When C40 TiSi2 is calculated with LDA, the density of states within about 0.2 eV of the Fermi energy is 0.415 states/eV per atom.

We ran r²SCAN on Al2SSe2 (space group C2/m) and found that its ⟨d_NN⟩ (Al site, 6-fold coordination) is 2.538 Å.

We ran PET-OMat-S (machine-learned potential) on TaNb3AsSb3 (space group Pmm2) and found that its isotropic shear modulus μ (Hill approximation) is 65.48 GPa, its E_VRH is 169.3 GPa, its Hill-averaged Poisson ratio is 0.293, its polycrystalline longitudinal sound velocity is 4.974 km/s, its transverse acoustic velocity v_T in polycrystalline form is 2.692 km/s and its Debye temperature from elastic wave velocities is 325.9 K.

When Ca2In2I5Cl (space group Amm2) is calculated with GGA-PBEsol, the volume per atom is 35.7 Å³/atom.